Task: estimate the HSE06 on r2SCAN geometries result for a Ga atom (bonded to 4 O at 1.82 to 1.89 Å) (the 5th highest in coupling of 5 such) in amorphous In-Ga oxide (In:Ga = 1:5) (defect-free, quenched sample 6) (remark: such values missed their lab check; a learned potential made the glass).
Answer: quadrupole interaction constant C_Q of the ⁷¹Ga nucleus -18.4 MHz

Task: estimate the HSE06 on r2SCAN geometries result for a Ga atom (bonded to 5 O; to 4 O without the defect; 2.71 Å from the defect) at interstitial H (charge -1; as a hydroxyl; nearest metals Zn at 2.3 Å, Ga at 2.3 Å, Ga at 2.4 Å, Ga at 2.7 Å and Ga at 3.0 Å) in a-Ga-Zn-O (cation ratio Ga:Zn = 5:1) (remark: such values missed their lab check; a learned potential made the glass; metals trap two of the electrons; includes a lasting rearrangement of the glass).
Answer: quadrupole interaction constant C_Q of the ⁷¹Ga nucleus -22.5 MHz

Q: What does HSE06 on r2SCAN geometries give for a Ga atom (bonded to 6 O; to 5 O without the defect; 2.54 Å from the defect) at interstitial H (charge -1; as a hydroxyl; nearest metals In at 2.5 Å, In at 2.5 Å, Ga at 2.5 Å, Ga at 2.6 Å and In at 2.6 Å) in amorphous In-Ga oxide (In:Ga = 1:2) (remark: such values missed their lab check; a learned potential made the glass; metals trap two of the electrons, and in HSE06 such forms are almost never as stable as charge +1)?
A: The quadrupole interaction constant C_Q of the ⁷¹Ga nucleus is -10.1 MHz.